compound, symmetry, system, method, E_form at the VBM (q = +2) [eV], E_form at the VBM (q = +1) [eV], E_form at the VBM (q = 0) [eV], E_form at the VBM (q = -1) [eV], E_form at the VBM (q = -2) [eV]
Se₂Si, "P2₁/c, No. 14", "selenium monovacancy (VSe), 4e site, x = 0.49, y = 0.19, z = 0.73, in the growth limit that most favours the defect", r2SCAN+rVV10 with HSE06 band edges, 0.83, 2.04, 1.28, 3.92, 6.93